We ran hybrid DFT (HSE06) on Ca in an interstitial position in diamond cubic elemental silicon (Fd-3m) (charge +1, spin 1/2, about C3v symmetry, nucleus: Si with 4 Si at 2.34 to 2.49 Å and 1 Ca at 2.81 Å, 2.81 Å from the atom with the most spin, mean of 3 alike) (remark: probably depends on the cell's size; the isotropic part lacks core polarization) and found that its isotropic part of the ²⁹Si hyperfine tensor is 3.13 MHz and its ²⁹Si dipolar hyperfine coupling T (A∥ = a_iso + 2T) is -1.10 MHz. We ran PBEsol on HSE06 geometries on C replacing N complexed with P replacing Si in β-trisilicon tetranitride (charge +1, spin 1/2, on the N site with 3 Si at a mean 1.73 Å, about Cs symmetry, nucleus: Si with 3 N at 1.72 to 1.73 Å and 1 C at 1.84 Å, 1.84 Å from the atom with the most spin, mean of 2 alike) (remark: the isotropic part lacks core polarization) and found that its isotropic part of the ²⁹Si hyperfine tensor is 25.6 MHz and its ²⁹Si dipolar hyperfine coupling T (A∥ = a_iso + 2T) is 0.67 MHz. When As replacing Si complexed with Mg replacing Si in α-quartz silicon dioxide (P3_221) (charge 0, spin 1/2, about C1 symmetry, nucleus: Si with 4 O at 1.61 Å, 1.61 Å from the atom with the most spin) is calculated with PBEsol on HSE06 geometries (remark: HSE06, which gave the structure, may spread the hole too far; the isotropic part lacks core polarization), the isotropic part of the ²⁹Si hyperfine tensor is 19.2 MHz and the ²⁹Si dipolar hyperfine coupling T (A∥ = a_iso + 2T) is 0.83 MHz. When B on C's site next to N on C's site in 4H-SiC (P63mc) (4H polytype, charge +1, spin 1/2, on the hexagonal site of C and the quasi-cubic site of C, about C1 symmetry, nucleus: Si with 3 C at 1.89 to 1.90 Å and 1 B at 1.92 Å, 1.92 Å from the atom with the most spin) is calculated with r²SCAN on HSE06 geometries (remark: the isotropic part lacks core polarization), the isotropic part of the ²⁹Si hyperfine tensor is 20.1 MHz and the ²⁹Si dipolar hyperfine coupling T (A∥ = a_iso + 2T) is 0.32 MHz.